First-principles data

PBEsol+DMFT run on MgNbPt2 (space group P4/mmm) finished: largest lasting moment of a d shell in the paramagnet = 0.100 μB, largest instantaneous moment of a d shell = 1.731 μB, mass enhancement of the quasiparticles = 1.073
PBEsol+DMFT run on Zr3Ir6Fe2Co (space group C2/m) finished: largest lasting moment of a d shell in the paramagnet = 1.827 μB, largest instantaneous moment of a d shell = 2.344 μB, mass enhancement of the quasiparticles = 2.859